Calculated properties

We ran rev-vdW-DF2 on the reaction IrO(Cp)* → IrO* + (Cp)* on Ir(111) (remark: this method puts whole depositions too far uphill) and found that its reaction energy with each species adsorbed separately is -0.60 eV.

When a Ga atom (bonded to 4 O at 1.83 to 1.90 Å) in non-crystalline In–Ga–Zn oxide with [In]:[Ga]:[Zn] = 3:1:1 (quenched structure 4, no defects) is calculated with LAK on r2SCAN geometries (remark: such values missed their lab check; a learned potential made the glass; the sign means little, as η is near 1), the C_Q(⁷¹Ga) is -12.9 MHz.

We ran r2SCAN-D4/SMD//B3LYP-D4 on the aqueous cleavage of the Hf-O bond of Hf(OH)3-OAl(OH)2(H2O) (a cluster model of doped or mixed HfO2) by HCl (3 additional explicit water molecules, 1 M preassociated etchant, incoming ligand binds to the metal first) (remark: this method missed its lab check; the change with temperature is unreliable; the metal has fewer neighbors than in many solids, so may react far more easily than its film; the metal may hold too few waters; ωB97M-V's barriers on metals are below measured ones; forms with a further bridge, which can be much lower, were left out) and found that its log10 of the reaction rate per bond in 1/s from the Eyring equation at 80 °C with the preassociated etchant complex at 1 M is 4.6.

We ran HSE06 on r2SCAN geometries on an O atom (bonded to 1 In, 1 Ga and 1 Zn at 1.85 to 2.19 Å) in a-InGaZnO4 (low density, 4.75 g/cc) (quenched structure 1, no defects) (remark: such values missed their lab check; a learned potential made the glass) and found that its C_Q(¹⁷O) is 4.75 MHz.

We ran B2GP-PLYP-D3(BJ)//ωB97X-D3(BJ) on the gas-phase dissociative ionization e⁻ + SiEt(NMe2) → Si(NMe2)⁺ + C2H5 + 2 e⁻ (remark: not checked against measurements) and found that its thermodynamic threshold energy at 0 K is 9.14 eV.

When the aqueous cleavage of the Si-N bond of Si(NHSiH3)2(OH)-NHSiH3 (a cluster model of silicon nitride) by HF2⁻ (3 further explicit waters, etchant at 1 mol/L, associative path) is calculated with ωB97M-V/SMD//B3LYP-D4 (remark: this method missed its lab check), the G(product complex) − G(separated reactants) at 25 °C is -38.9 kJ/mol.

We ran harmonic transition-state theory on optB88-vdW//rev-vdW-DF2 on the reaction AlCl2* + CuI* → AlCl2I* + Cu* on Al-terminated θ-CuAl2(001) (remark: the same calculation in rev-vdW-DF2 missed its lab check on barriers; the saddle is only one stage's, and another may be higher; DFT didn't follow the whole path) and found that its log10(k_f/s⁻¹) at 200 °C, per site at unit coverages is 6.0, its log10(k_f/s⁻¹) at 300 °C, per site at unit coverages is 7.1 and its log10(k_f/s⁻¹) at 400 °C, per site at unit coverages is 7.8.

When the gas-phase ion-pair formation e⁻ + Hf(vinyl)Cl3 → Hf(vinyl)Cl2⁺ + Cl⁻ + e⁻ is calculated with PBE0-D3(BJ)//ωB97X-D3(BJ) (remark: not checked against measurements), the thermodynamic threshold energy at 0 K is 8.60 eV.

We ran r²SCAN on an Mg atom inserted into amorphous In2O3 (total cell charge +2, mean over cells of the lowest-energy site) (remark: this method missed its lab check; a learned potential made the glass) and found that its minimum interatomic distance to Mg is 1.96 Å.

When tetragonal-phase (P4mm) PbTiO3(001) with RuO2-terminated SrRuO3(001) top and bottom contacts shorted together (17 cation planes thick, ending in PbO, cubic perovskite SrRuO3 strained to fit the film, abrupt single-domain model, with Ba in place of all the outermost cations at its top interface, polarized toward the top interface) is calculated with PBEsol on r2SCAN+rVV10 geometries (remark: the same calculation in HSE06 missed its lab check; carriers spilled into the film in r2SCAN+rVV10, so barriers and fields reflect a pinned band edge, not the interface), the electron Schottky barrier height with polarization pointing away from the interface is 0.86 eV, the electron Schottky barrier height with polarization pointing toward the interface is -0.29 eV, the p-type Schottky barrier with polarisation pointing away from the interface is 0.73 eV and the p-type Schottky barrier with polarisation pointing towards the interface is 1.88 eV.

We ran r²SCAN on CsCl-type CaTl (at the r2SCAN equilibrium geometry) and found that its Sharvin conductance per unit area through the (001) plane is 0.526 ×10¹⁵ S/m², its Sharvin conductance per unit area through the (110) plane is 0.646 ×10¹⁵ S/m² and its Sharvin conductance per unit area through the (111) plane is 0.716 ×10¹⁵ S/m².

When the reaction CH3S* → CH3* + S* at a full inhibitor layer of methanethiol (bound by MeSH → CH3S* + ½ H2; 6.2 per nm²) on bare TiN(100) (1.78 nm² cell) is calculated with optB88-vdW//r2SCAN+rVV10 (remark: r2SCAN+rVV10 missed its lab check on layers' densities and losses; the products may lie far above their lowest places), the heat of reaction at the DFT energy level (ΔE), to adsorbed products is 1.03 eV.